Formula & Symmetry & Method & DOS near EF (about ±0.2 eV) [states/eV per atom] & Mean Fermi velocity ⟨vF⟩ [10⁵ m/s] & Hill shear modulus [GPa] & Isotropic Young's modulus in the Voigt–Reuss–Hill (VRH) scheme [GPa] & C11 [GPa] & C12 [GPa] \\
\hline
NiRh2V & P4/mmm & HSE06 hybrid DFT & 0.742 & 3.303 & 118.3 & 309.8 & 385.1 & 217.7 \\